PBE0-D3(BJ)/SMD//B3LYP-D4 run on NH4⁺-assisted Si–O cleavage by aqueous HF2⁻ in the Si(OSiH3)3-OSiH3 model of SiO2, 3 further explicit waters, etchant at 1 mol/L, its parts already together, an alternative to the lowest path found, associative path (remark: this method missed its lab check) finished: ΔG‡ at 25 °C (maximum rise in G from the reactants or any prior minimum) = 63.7 kJ/mol
r²SCAN+rVV10//rev-vdW-DF2 run on reaction SiN(CH3)2* → N(CH3)2* + Si* on Ru/Si-terminated CsCl-type RuSi(110) precovered with 6.2 C per nm², 0.97 nm² cell (remark: the same calculation in rev-vdW-DF2 missed its lab check on clean surfaces' barriers; the saddle has no imaginary mode on a rigid slab; the surface itself rearranges; the layer rearranges into a higher form than its reference, and a lower one may exist; may include a further rebuilding of the surface; the barrier may be too low, as DFT didn't follow the whole path; the saddle is mainly another motion than the bond's breaking) finished: ΔETS relative to the clean surface (gas-phase reference for both) = 0.44 eV